1. KScSe2 (P-3m1), (11-20) surface, 13.7 Å film: DFT-HSE06 theoretical band gap E_g 2.42 eV
2. diniobium carbide (Nb2C) (P-3m1, no. 164), (10-10) surface, 8.1 Å film: DFT (LDA) theoretical band gap E_g 0.00 eV; vs measured: bulk NbC0.5 (alloy, orthorhombic): band gap 0 eV (a metal, no gap)
3. Y3Au2Ag3 (10-10) (P-62m, no. 189), 12.8 Å film: WC theoretical band gap E_g 0.00 eV
4. Zn4TeSe3 (R-3m): sX-LDA theoretical band gap E_g 2.01 eV
5. Sr2Cu3O5 (1 0 0) (Cmmm, no. 65), 5.8 Å film: DFT-PBEsol theoretical band gap E_g 0.00 eV
6. TaNbVW (F-43m, no. 216): r²SCAN+SOC theoretical band gap E_g 0.00 eV
7. LuTlPo2 (R-3m), (11-20) surface, 13.2 Å film: DFT-HSE06 theoretical band gap E_g 1.40 eV
8. NbW3Mo (0 1 0) (Fmm2, no. 42), 9.0 Å film: OFR2 theoretical band gap E_g 0.00 eV
9. WMo3P6Sb2 (Cm, no. 8): DFT-HSE06 theoretical band gap E_g 0.00 eV
10. Ba3SnCl2 (Immm), (001) surface, 13.7 Å film: DFT-HSE06 theoretical band gap E_g 0.49 eV
11. corundum-type titanium(III) oxide (11-20) (R-3c, no. 167), 10.1 Å film: DFT-HSE06 theoretical band gap E_g 0.76 eV; vs measured: bulk Ti2O3 (R-3c): band gap 0.1 eV
12. CoPt2Al4 (C2/m, no. 12): DFT-HSE06 theoretical band gap E_g 0.00 eV